{"compound": "isolated system of one neutral iron atom and one neutral indium atom", "system": "lowest electronic state found, head-on collision, vs. center-of-mass energy", "method": "scalar-relativistic r2SCAN", "remark": "not checked against measurements", "internuclear separation at closest approach for E = 1 eV [Å]": 1.954, "internuclear separation at closest approach for E = 3 eV [Å]": 1.831, "internuclear separation at closest approach for E = 10 eV [Å]": 1.613, "internuclear separation at closest approach for E = 30 eV [Å]": 1.376, "internuclear separation at closest approach for E = 100 eV [Å]": 1.096, "internuclear separation at closest approach for E = 300 eV [Å]": 0.842}